Calculated properties

Q: What does rev-vdW-DF2 give for the reaction TiCp2(NH)* + H* → TiCp(NH)* + CpH* on N/Ti-terminated TiN(100) (remark: this method puts whole depositions too far uphill)?
A: The reaction energy with each species adsorbed separately is 0.49 eV.

Task: estimate the HSE06-D3(BJ)//r2SCAN+rVV10 result for the reaction Ge2H5* → GeH2* + GeH3* (decomposition of an adsorbed fragment; the group's GeH3 moves to a surface Si atom that is two bonds from its site, and its Ge atom bonds to a surface Si atom that is three or more bonds from its site) at the two atoms of one dimer (Si-Ge2H5 and Si-H) on otherwise bare Si(001)-(2×1) (surface supercell of 2.36 nm²) (remark: not checked against measurements; other bonds change too; the reference surface relaxed to a lower form; the surface rearranged as it relaxed).
Answer: reaction energy ΔE -0.16 eV

Task: estimate the r2SCAN on r2SCAN+rVV10 geometries result for the reaction Si-O + CH3OH → Si-OCH3 + H-O of one molecule with one Si-O bond in amorphous Si42C10O64 cell representing H-free SiOC with 9 at.% C (lowest-lying among such bonds considered) (remark: the same calculation in r2SCAN+rVV10 missed its lab check on reaction energies; the glass is a bond-switching model).
Answer: reaction energy relative to the gas-phase molecule and the pristine glass (negative = exothermic) -1.44 eV

Q: What does r2SCAN on r2SCAN+rVV10 geometries give for the reaction P-O + H2S → P-SH + H-O of one molecule with one P-O bond in borophosphosilicate glass (BPSG) with 3 B and 2 P atoms per 14 Si atoms (Si28B6P4O75 cell) (averaged over 3 representative bonds) (remark: the same calculation in r2SCAN+rVV10 missed its lab check on reaction energies; the glass is a bond-switching model)?
A: The reaction energy relative to the gas-phase molecule and the pristine glass (negative = exothermic) is 0.98 eV.

Q: What does rev-vdW-DF2 give for cleavage of hydrogen from surface-bound CH3C(CH3)NCHCH2, with CH3C(CH3)NCHCH and H both staying adsorbed, on Ni2Al3(10-11) terminated by aluminum (remark: not checked against measurements)?
A: The reaction energy with each species adsorbed separately is 0.31 eV.

Task: estimate the r2SCAN+rVV10//rev-vdW-DF2 result for the dissociation of adsorbed SiCl2F into adsorbed SiClF and adsorbed Cl on the Si-terminated (021) surface of ZrSi2 (c < a < b setting) (remark: not checked against measurements).
Answer: reaction energy with each species adsorbed separately -0.70 eV

Q: What does RPBE//rev-vdW-DF2 give for the reaction Cu(hfac)(vtms)* → Cu(vtms)* + hfac* on Al/Cu-terminated η2-CuAl(001) (axes b < c < a) (hfac: hexafluoroacetylacetonate, vtms: vinyltrimethylsilane, SiC5H12) (remark: this method puts whole depositions too far uphill)?
A: The reaction energy with each species adsorbed separately is -0.62 eV.

Q: What does optB88-vdW//rev-vdW-DF2 give for CH3CHCH2(ads) → CH3CHCH(ads) + H(ads) on CoSi2(111) (Si termination, Si precoverage 16.1 nm⁻²) (A = 1.12 nm²) (remark: not checked against measurements)?
A: The reaction energy with each species adsorbed separately is 0.26 eV.

Task: estimate the optB88-vdW//rev-vdW-DF2 result for BCl3* dissociation to BCl2* + Cl* at the (100) surface of rhodium (remark: not checked against measurements).
Answer: reaction energy with each species adsorbed separately -1.00 eV

Task: estimate the r2SCAN+rVV10//rev-vdW-DF2 result for the decomposition step of surface-bound cyclic CH(SiH2)CHCHCHCH to cyclic CH(SiH)CHCHCHCH plus adsorbed H on Si/Ti-terminated Ti5Si3(0001) (remark: not checked against measurements; run without spin, with rev-vdW-DF2's change with spin added; the program warned about an electronic state).
Answer: reaction energy with each species adsorbed separately -0.80 eV

Task: estimate the r2SCAN on r2SCAN+rVV10 geometries result for the reaction Si-N + CH3OH → Si-OCH3 + H-N of one molecule with one Si-N bond in amorphous SiBCN with 8% H (modelled as Si28B24N54C8H10) (at one 1.77 Å bond picked for a low transition state, with the attacked Si bonded to 3 N and 1 C, and the leaving N to 1 H, 1 B and 1 Si at angles of 108° and 146° to the bond) (remark: the same calculation in r2SCAN+rVV10 missed its lab check on reaction energies; the glass is a bond-switching model; other bonds change too; this glass's gap and easiest reactions may be those of defects).
Answer: reaction energy relative to the gas-phase molecule and the pristine glass (negative = exothermic) -1.25 eV

Q: What does r2SCAN+rVV10 give for the reaction I* + H* → HI(g) (recombinative desorption) at facing atoms of two dimer rows (Ge-I and Sn-H) on otherwise bare Ge(001)-(2×1) (surface supercell of 2.56 nm²) (remark: not checked against measurements)?
A: The reaction energy to the separated products is 1.59 eV.

Q: What does rev-vdW-DF2 give for the reaction HI* → H* + I* on Mo(110) precovered with 12.5 CO per nm² (1.12 nm² cell) (remark: not checked against measurements)?
A: The reaction energy with each species adsorbed separately is -1.29 eV.

Q: What does r2SCAN+rVV10 give for the reaction GaCl2* → GaCl* + Cl* (decomposition of an adsorbed fragment; the group's Cl moves to a surface Ge atom that is two bonds from its site, and its Ga atom bonds to a surface Ge atom that is two bonds from its site) at the two atoms of one dimer (Ge-GaCl2 and Ge-Cl) on otherwise clean Ge(001)-2×1 (2.56 nm² cell) (remark: not checked against measurements)?
A: The reaction energy into the product at the optimal site identified is -0.28 eV.

Q: What does optB88-vdW//rev-vdW-DF2 give for the reaction CH3OH* → CH3* + OH* on Ir(111) precovered with 7.8 Cl per nm² (1.03 nm² cell) (remark: not checked against measurements; the layer rearranges into a higher form than its reference, and a lower one may exist; the search may have missed a lower arrangement of the layer)?
A: The reaction energy with each species adsorbed separately is 0.63 eV.

Q: What does optB88-vdW//rev-vdW-DF2 give for the reaction Al(CH3CH(CH2)CH3)(Cp)* → Al(Cp)* + CH3CH(CH2)CH3* on Al-terminated D023-ZrAl3(110) (remark: this method puts whole depositions too far uphill)?
A: The reaction energy with each species adsorbed separately is -0.06 eV.

Task: estimate the r2SCAN+rVV10//rev-vdW-DF2 result for conversion of Mo((CH3)3CN)2(NH2)* to Mo((CH3)3CN)2* + NH2* on the Mo/N-terminated (001) facet of β-Mo2N (remark: this method puts whole depositions too far uphill; the program warned about an electronic state).
Answer: reaction energy with each species adsorbed separately -0.21 eV

Task: estimate the rev-vdW-DF2 on r2SCAN+rVV10 geometries result for the reaction Nb-O + HF → Nb-F + H-O of one molecule with one Nb-O bond in Nb2O5 glass (for one 1.79 Å Nb–O bond chosen for its low-energy transition state, attacked Nb coordinated by 6 O, leaving O by 2 Nb, Nb–O–Nb angle 144°) (remark: the same calculation in r2SCAN+rVV10 missed its lab check on reaction energies; a learned potential made the glass; other bonds change too; the search is unsure in glasses with a metal; the molecule falls apart with no barrier; the attacked bond doesn't fully break).
Answer: reaction energy relative to the gas-phase molecule and the pristine glass (negative = exothermic) -0.79 eV

Q: What does RPBE//rev-vdW-DF2 give for the TiSi2(131) surface step CH3CH(ad) → CH2CH(ad) + H(ad) (Strukturbericht C54, Si/Ti-terminated, cell edges a < b < c) (remark: not checked against measurements)?
A: The reaction energy with each species adsorbed separately is 0.31 eV.

Task: estimate the RPBE//rev-vdW-DF2 result for the reaction ScI* + H* → Sc* + HI* on Sc/Si-terminated ScSi(010) (axes c < a < b) (remark: this method puts whole depositions too far uphill).
Answer: reaction energy with each species adsorbed separately 2.86 eV

Task: estimate the r2SCAN+rVV10//rev-vdW-DF2 result for dissociation of adsorbed SiH2I2 into SiH2I* and I* on Ni-terminated δ-Ni2Si(100) (lattice parameters b < a < c) bearing 13.4 Si atoms per nm² (A = 1.05 nm²) (remark: not checked against measurements; the surface itself rearranges).
Answer: reaction energy with each species adsorbed separately -2.08 eV

Task: estimate the rev-vdW-DF2 on r2SCAN+rVV10 geometries result for the reaction Ga-O + CH3OH → Ga-OCH3 + H-O of one molecule with one Ga-O bond in InGaZnO4 glass (representative Ga–O bond of 1.86 Å, attacked Ga 5-coordinated by O, leaving O bonded to 2 Ga, 1 In and 1 Zn at 91°, 100° and 158° to the bond) (remark: the same calculation in r2SCAN+rVV10 missed its lab check on reaction energies; a learned potential made the glass; other bonds change too; the search is unsure in glasses with a metal; the attacked bond doesn't fully break; includes a lasting rearrangement of the glass).
Answer: reaction energy relative to the gas-phase molecule and the pristine glass (negative = exothermic) 2.12 eV

Task: estimate the HSE06-D3(BJ)//r2SCAN+rVV10 result for the reaction CH3* + H* → CH4(g) (recombinative desorption) at two bonded surface atoms (In-CH3 and As-H) on otherwise uncovered (110) surface of InAs (surface supercell of 1.57 nm²) (remark: not checked against measurements).
Answer: reaction energy to the separated products -0.37 eV, energy of reaction to the adsorbed products (desorption not included) -0.62 eV and energy of desorption of the gaseous product 0.24 eV

Task: estimate the RPBE//rev-vdW-DF2 result for the reaction CCCC(CF3)O* → CCCC(CF2)O* + F* on Al/Cu-terminated θ-CuAl2(101) (remark: not checked against measurements; the surface itself rearranges).
Answer: reaction energy with each species adsorbed separately -1.10 eV